First-principles data

With rev-vdW-DF2, we obtain for the reaction SiBr3I* → SiBr3* + I* on Si-terminated tetragonal MoSi2(112) a Si–I distance in the transition state, breaking bond of 3.51 Å, an imaginary frequency of the transition state (magnitude, rigid slab) of 33 cm⁻¹, a transition-state net Bader charge of the adsorbate of -0.90 e and a ZPE correction to E_a,fwd of -0.01 eV.
Calculations on cyclo[C(CH2CH3)(SiI3)CHCHCHCH](ads) → cyclo[C(CH2CH3)(SiI2)CHCHCHCH](ads) + I(ads) on the mixed Ru/Si-terminated (110) surface of CsCl-structured RuSi with rev-vdW-DF2 yield a Si–I distance in the transition state, breaking bond of 2.75 Å, an imaginary frequency of the transition state (magnitude, rigid slab) of 13 cm⁻¹, a transition-state net Bader charge of the adsorbate of -0.08 e and a ZPE correction to E_a,fwd of -0.03 eV.